Computed values

| Crystal | Symmetry | Theory | DOS within ~0.2 eV of EF [states/eV per atom] |
|---|---|---|---|
| ZrMoN2 | P-3m1 | optB86b-vdW | 0.325 |